K2AuCl3 in P-3m1 by PBE (remark: doubtful) → directionally averaged hole effective mass (harmonic mean) 1.540 mₑ
SnGe4SiN8 in Pm, -2.4% uniaxial strain along [100] by PBE+D3(BJ) (remark: doubtful) → directionally averaged hole effective mass (harmonic mean) 1.966 mₑ
rock-salt SrTe, +2.4% uniaxial strain along [001] by PBE → lowest q = 0 optical phonon frequency ν_opt (minus sign if imaginary) 90.16 cm^-1, average high-frequency dielectric constant 5.891, direction-averaged n(0) 2.427, refractive index difference n_e − n_o -0.015; vs experiment: unstrained SrTe (Fm-3m): refractive index = 2.41 (at 589 nm)
In2Al2AsPSb2 in Pmm2, -4.5% uniaxial strain along [100] by r2SCAN → theoretical band-gap energy 0.00 eV